Q: What does PBEsol give for FePd2Pt (Pmmm)?
A: The longest distance from Pt to its first shell of neighbours is 2.733 Å.

Task: estimate the PBEsol result for Fe7Pt8Ni (Cmmm) (pressurized to 16 GPa).
Answer: longest distance from Pt to its first shell of neighbours 2.642 Å and change in volume -5.735 %

Task: estimate the PBE result for ZrTiPt2Si4 (Pm) (biaxial ε_∥ = -0.75%, (010) plane).
Answer: longest distance from Pt to its first shell of neighbours 2.711 Å and strain normal to the (010) plane 0.839 %

Q: What does PBEsol give for CoPt2Ni (Cmmm) (biaxial ε_∥ = +0.75%, (100) plane) (remark: not the ground state)?
A: The longest distance from Pt to its first shell of neighbours is 2.704 Å and the strain normal to the (100) plane is -0.563 %.

Task: estimate the PBE result for Mo2PtAg (Pmm2) (uniaxial strain ∥ [001]: +1%).
Answer: longest distance from Pt to its first shell of neighbours 2.953 Å and mean transverse strain -0.245 %

Task: estimate the PBE result for PtGe2 (platinum digermanide) (Pnnm).
Answer: longest distance from Pt to its first shell of neighbours 2.572 Å

Task: estimate the PBEsol result for FeRhPtAl (Pmmm) (uniaxial strain ∥ [010]: +3%).
Answer: longest distance from Pt to its first shell of neighbours 2.862 Å and mean transverse strain -1.044 %

Task: estimate the PBE result for Pt3IrSi4 (Pm) (biaxial ε_∥ = -3%, (001) plane).
Answer: longest distance from Pt to its first shell of neighbours 2.982 Å and strain normal to the (001) plane 2.877 %

Q: What does LDA give for RuPtNi2Ge4 (Pm) (biaxial ε_∥ = -0.75%, (010) plane)?
A: The longest distance from Pt to its first shell of neighbours is 2.889 Å and the strain normal to the (010) plane is 1.354 %.

Task: estimate the PBE result for Ir2PtNiSi4 (Pm) (uniaxial strain ∥ [001]: +3%).
Answer: longest distance from Pt to its first shell of neighbours 3.031 Å and mean transverse strain -0.996 %

Q: What does PBE give for PtNiGeSi (Pm) (uniaxial strain ∥ [010]: +1.5%)?
A: The longest distance from Pt to its first shell of neighbours is 3.051 Å and the mean transverse strain is -0.547 %.

Q: What does PBEsol give for PtVGeSi (Pm) (biaxial ε_∥ = -3%, (001) plane)?
A: The longest distance from Pt to its first shell of neighbours is 3.163 Å and the strain normal to the (001) plane is 3.146 %.

Q: What does rev-vdW-DF2 give for HfPtS4 (P2/m) (-2.4% biaxial strain in the (100) plane)?
A: The longest distance from Pt to its first shell of neighbours is 2.446 Å and the strain normal to the (100) plane is 2.115 %.

Q: What does LDA give for Pt2NiAg2Cu7 (Pmm2) (-1% biaxial strain in the (001) plane)?
A: The longest distance from Pt to its first shell of neighbours is 2.712 Å and the strain normal to the (001) plane is 1.436 %.

Task: estimate the PBE result for Fe2Co2PtNi (Amm2) (biaxial ε_∥ = +2%, (001) plane).
Answer: longest distance from Pt to its first shell of neighbours 2.945 Å and strain normal to the (001) plane -2.988 %

Task: estimate the PBEsol result for Pt2Si (diplatinum silicide) (P63/mmc) (pressurized to 16 GPa) (remark: doubtful).
Answer: longest distance from Pt to its first shell of neighbours 2.799 Å

Q: What does PBEsol give for Co2PtNiSi4 (Pm) (biaxial ε_∥ = -1.5%, (001) plane)?
A: The longest distance from Pt to its first shell of neighbours is 2.827 Å and the strain normal to the (001) plane is 1.407 %.

Q: What does PBEsol give for Fe2Co3Pt (Cmmm) (+1.6% biaxial strain in the (100) plane)?
A: The longest distance from Pt to its first shell of neighbours is 2.863 Å and the strain normal to the (100) plane is -1.087 %.

Task: estimate the PBEsol result for PtNiGe2 (P21/m) (biaxial ε_∥ = -1.5%, (001) plane).
Answer: longest distance from Pt to its first shell of neighbours 2.988 Å and strain normal to the (001) plane 1.821 %

Task: estimate the PBE+D3(BJ) result for SnPtS2Se2 (Pm) (biaxial ε_∥ = +4.5%, (001) plane).
Answer: longest distance from Pt to its first shell of neighbours 2.541 Å and strain normal to the (001) plane -7.931 %

Task: estimate the PBEsol result for PtNi3Ge4 (Cmmm) (pressurized to 4 GPa).
Answer: longest distance from Pt to its first shell of neighbours 3.051 Å and change in volume -2.400 %

Q: What does PBEsol give for IrPtSi2 (Pmn21)?
A: The longest distance from Pt to its first shell of neighbours is 2.981 Å.

Task: estimate the PBEsol result for Mn2PtPd (Pmmm) (uniaxial strain ∥ [100]: +2.4%).
Answer: longest distance from Pt to its first shell of neighbours 2.822 Å and mean transverse strain -0.602 %

Task: estimate the PBE result for CaCl2-type platinum dioxide (biaxial ε_∥ = -2.4%, (001) plane).
Answer: longest distance from Pt to its first shell of neighbours 2.029 Å and strain normal to the (001) plane 1.628 %